Formula; Case; Method; Remark; Result
gas-phase reaction Al(N(CH3)2)(CH3)2 → Al(N(CH3)2)(CH3) + CH3; -; ωB97M-V//PBE0-D3(BJ); not checked against measurements; enthalpy of reaction at 298 K 362.5 kJ/mol
wurtzite GaN:Hf with 6.25% cation-site substitution and 2.08% of cation sites vacant for charge compensation; relaxed lattice parameters and positions (zero stress), one Ga44Hf3N48 SQS, no configurational averaging; HSE06; not checked against measurements; "lattice parameter a 3.214 angstrom; unit-cell parameter c 5.194 angstrom"
thermal ALD of Ir on Ir(111) from IrF6, then NH3; doses: 10 Pa for 2 s then 100 Pa for 10 s, with 5 s purges; a mean-field microkinetic model on RPBE//rev-vdW-DF2 (worse than guessing on published processes); "this model missed its lab check; no growth of Ir; that may be false, as this functional puts deposition too far uphill"; "net GPC (Ir, 100 °C) 0.00 atoms/nm²; net GPC (Ir, 200 °C) 0.00 atoms/nm²"
the reaction CH3C(O)CHC(CH2)O* + O* → CH2C(O)CHC(CH2)O* + OH* on Mo(321); -; harmonic transition-state theory on optB88-vdW//rev-vdW-DF2; the same calculation in rev-vdW-DF2 missed its lab check on barriers; "log10 of the site-normalized forward rate constant in s⁻¹ at unit coverages, 200 °C -1.4; log10 of the site-normalized forward rate constant in s⁻¹ at unit coverages, 300 °C 1.1; log10 of the site-normalized forward rate constant in s⁻¹ at unit coverages, 400 °C 2.9; log10 of the reverse rate coefficient in s⁻¹ per surface site at 300 °C, for unit coverages of the reacting species 4.6"